Task: estimate the r²SCAN result for Sr3Ag4Si2 (C2/m).
Answer: mean Bader charge (Sr) 1.42 e, mean Bader charge (Ag) -0.69 e and mean Bader charge (Si) -0.75 e

Task: estimate the r²SCAN result for Am3TaO7 (Cmcm).
Answer: mean Bader charge (Am) 2.08 e, mean Bader charge (Ta) 3.02 e and mean Bader charge (O) -1.32 e

Q: What does r2SCAN+rVV10 give for Ba2CdPuS5 (Cmc2_1)?
A: The mean Bader charge (Ba) is 1.49 e, the mean Bader charge (Cd) is 0.86 e, the mean Bader charge (Pu) is 1.95 e and the mean Bader charge (S) is -1.16 e.

Q: What does r2SCAN+rVV10 give for RbMgBrCl2 (P4/mmm)?
A: The mean Bader charge (Rb) is 0.87 e, the mean Bader charge (Mg) is 1.74 e, the mean Bader charge (Br) is -0.85 e and the mean Bader charge (Cl) is -0.88 e.

Q: What does r2SCAN+rVV10 give for Sb2O2(CO3) (Cm)?
A: The mean Bader charge (Sb) is 2.02 e, the mean Bader charge (C) is 2.36 e and the mean Bader charge (O) is -1.28 e.

Task: estimate the r²SCAN result for Y4Sc2C3S3 (C2/c).
Answer: mean Bader charge (Y) 1.88 e, mean Bader charge (Sc) 1.78 e, mean Bader charge (C) -2.25 e and mean Bader charge (S) -1.44 e

Q: What does r2SCAN+rVV10 give for C12H13N5O2S (P-1)?
A: The mean Bader charge (C) is 0.48 e, the mean Bader charge (H) is 0.16 e, the mean Bader charge (O) is -1.20 e, the mean Bader charge (N) is -1.10 e and the mean Bader charge (S) is 0.06 e.

Q: What does r²SCAN give for LaCeCd2As2O2 (P4mm)?
A: The mean Bader charge (La) is 2.03 e, the mean Bader charge (Ce) is 2.01 e, the mean Bader charge (Cd) is 0.42 e, the mean Bader charge (As) is -1.09 e and the mean Bader charge (O) is -1.34 e.

Task: estimate the r²SCAN result for KGaOS (Pmc2_1).
Answer: mean Bader charge (K) 0.83 e, mean Bader charge (Ga) 1.64 e, mean Bader charge (O) -1.35 e and mean Bader charge (S) -1.12 e

Task: estimate the r2SCAN+rVV10 result for TlGeI3 (Pnma).
Answer: mean Bader charge (Tl) 0.63 e, mean Bader charge (Ge) 0.75 e and mean Bader charge (I) -0.46 e

Q: What does r²SCAN give for TaMn4Al (F-43m)?
A: The mean Bader charge (Ta) is 0.69 e, the mean Bader charge (Mn) is -0.42 e and the mean Bader charge (Al) is 0.98 e.

Q: What does r²SCAN give for TbPt2Si2 (I4/mmm)?
A: The mean Bader charge (Tb) is 1.70 e, the mean Bader charge (Pt) is -1.34 e and the mean Bader charge (Si) is 0.49 e.